Simulation summary

According to WC, K₄TeSe (P4/mmm) (remark: doubtful: it includes the strain energy of another functional's geometry) has an enthalpy of mixing ΔH_mix from the Fm3̄m end members K₂Te and K₂Se of 7.872 meV/atom.